Computed values

formula & space group & system & theory & result \\
\hline
TiTa2NbO8 & Pmm2 & - & GGA-PBEsol & electronic DOS in a window of about ±0.4 eV centered on the Fermi energy 0.246 states/eV per atom \\
ZnTe (zinc telluride) & - & Nb-for-Zn substitution (NbZn), substitution level 1/16 & r²SCAN & lattice constant a 6.142 Å; mean distance between the dopant and its 4 nearest neighbours 2.772 Å; ΔV/V (per-atom volumes) 1.377 % \\